DFT results

Q: What does HSE12 give for CaFe2Si2 in No. 139 (+2% uniaxial strain along [100], other dimensions held)?
A: The density of states within about 0.2 eV of the Fermi level is 0.294 states/eV per atom, the spin polarisation near the Fermi level is -21.51 % and the largest spin moment on one atom is 3.223 μB.

Task: estimate the DFT (LDA) result for BaHfF6 in No. 166 (remark: without LO-TO splitting).
Answer: top optical phonon 628 cm-1

Task: estimate the LAK result for zinc-blende Si0.5Ge0.5.
Answer: volume 22.2 Å³/atom

Task: estimate the PET-OMAD-S (machine-learned potential) result for Heusler alloy TiRu2Ge (remark: without LO-TO splitting).
Answer: top optical phonon 247 cm-1

Q: What does SevenNet-0 (machine-learned potential) give for BaScAgS2Te in No. 63?
A: The volume is 26.3 Å³/atom.

Task: estimate the PET-OMat-S (machine-learned potential) result for L12 TiPt3 (+2% uniaxial strain along [111], other dimensions held).
Answer: lowest optical phonon at the zone centre (negative if imaginary) 89.84 cm⁻¹

Task: estimate the DFT (PBEsol) result for MgTaCu2 in No. 123 (on the lattice of MgTaRu2).
Answer: density of states within about 0.2 eV of the Fermi level 0.550 states/eV per atom and mean Fermi velocity 4.564 10⁵ m/s

Q: What does DFT (PBEsol) give for V7W in No. 139?
A: The lowest optical phonon at the zone centre (negative if imaginary) is 136.1 cm⁻¹.

Task: estimate the r2SCAN+SOC result for Y2CuAgSn in Amm2.
Answer: volume 22.5 Å³/atom

Q: What does PBEsol+DMFT give for MnFeInGa in Pmmm (-3% biaxial strain in the (010) plane, other dimensions held)?
A: The largest lasting moment of a d shell in the paramagnet is 3.083 μB and the largest instantaneous moment of a d shell is 3.336 μB.

Task: estimate the optB88-vdW result for Ca2Ni3Sn in No. 166.
Answer: density of states within about 0.2 eV of the Fermi level 0.589 states/eV per atom

Q: What does r2SCAN+D3(BJ) give for Ga2Ge2O7 in No. 12?
A: The mean electron mass is 0.28 m_e.